{"compound": "monoclinic copper disulfide", "space_group": "C2/m", "method": "DFT (r2SCAN)", "shear modulus [GPa]": 29, "E [GPa]": 77}